Relaxed structures from a DFT study of the gas-phase ligand exchange Sn(N(CH3)2)4 + BH3 → SnH(N(CH3)2)3 + BH2N(CH3)2

They can include metastable forms and fragments. Learned potentials proposed many of the starting structures.

The products' complex (1 B, 8 C, 27 H, 4 N and 1 Sn atoms, singlet), relaxed in ωB97X-D3(BJ):
41
pbc="F F F"
Sn 0.009 0.673 0.122
C -2.726 -0.813 0.184
H -2.983 -0.689 -0.877
H -3.291 -1.667 0.595
H -3.02 0.094 0.724
N -1.284 -1.051 0.354
C -0.864 -2.187 -0.487
H -1.188 -2.044 -1.53
H -1.308 -3.12 -0.102
H 0.228 -2.285 -0.48
C 1.624 -1.585 1.918
H 1.578 -2.297 2.761
H 2.604 -1.084 1.937
H 1.562 -2.148 0.982
N 0.534 -0.607 2.015
C 0.716 0.197 3.224
H 0.637 -0.426 4.133
H -0.052 0.979 3.28
H 1.708 0.68 3.222
C -1.179 2.984 -1.41
H -2.199 3.352 -1.642
H -0.879 3.438 -0.452
H -0.505 3.385 -2.198
N -1.15 1.541 -1.325
C -1.543 0.917 -2.565
H -1.48 -0.179 -2.499
H -2.592 1.167 -2.829
H -0.913 1.227 -3.425
C 1.745 0.052 -2.23
H 1.714 1.054 -2.708
H 2.661 -0.456 -2.585
H 0.887 -0.523 -2.609
N 1.734 0.095 -0.779
C 2.923 0.742 -0.249
H 2.855 0.846 0.845
H 3.093 1.757 -0.667
H 3.827 0.142 -0.468
B -0.9 -1.234 1.904
H -0.94 -2.411 2.214
H -1.676 -0.542 2.534
H 0.033 2.027 1.168

The reactants' complex (1 B, 8 C, 27 H, 4 N and 1 Sn atoms, singlet), relaxed in ωB97X-D3(BJ):
41
pbc="F F F"
Sn -0.174 -0.01 0.122
C -2.795 -0.672 -1.034
H -3.224 -0.992 -2.002
H -3.479 -1.027 -0.236
H -2.799 0.428 -1.017
N -1.443 -1.184 -0.886
C -1.39 -2.633 -0.896
H -1.758 -3.022 -1.865
H -2.017 -3.088 -0.101
H -0.36 -2.989 -0.759
C -0.229 -1.538 2.66
H -0.638 -1.503 3.686
H 0.763 -2.028 2.7
H -0.896 -2.172 2.056
N -0.17 -0.194 2.108
C 0.696 0.69 2.87
H 0.299 0.816 3.895
H 0.734 1.688 2.404
H 1.732 0.308 2.952
C -1.608 2.554 0.755
H -2.656 2.54 0.389
H -1.59 2.054 1.734
H -1.33 3.615 0.908
N -0.69 1.909 -0.164
C -0.738 2.471 -1.496
H -0.055 1.939 -2.175
H -1.751 2.424 -1.948
H -0.433 3.535 -1.488
C 1.563 -0.56 -2.273
H 1.116 0.234 -2.891
H 2.564 -0.807 -2.661
H 0.932 -1.455 -2.337
N 1.686 -0.145 -0.866
C 2.531 1.052 -0.747
H 2.564 1.378 0.3
H 2.147 1.876 -1.367
H 3.557 0.8 -1.064
B 2.26 -1.365 0.029
H 2.533 -0.908 1.123
H 1.33 -2.167 0.117
H 3.221 -1.852 -0.538
